Computed values

Q: What does r2SCAN+rVV10 give for CF4 adsorbed on bare Mo(110) (coverage 0.89 per nm², intact)?
A: The minimum non-bonding separation of adsorbate F from surface Mo is 3.35 Å and the largest change in C-F bond length on adsorption is -0.003 Å.